Calculated properties

Calculations on the gas-phase reaction SiF4(NH2Me) → SiF4 + MeNH2 with r2SCAN-D4//PBE0-D3(BJ) (remark: not checked against measurements) yield a bond dissociation enthalpy at 298 K of 53.3 kJ/mol.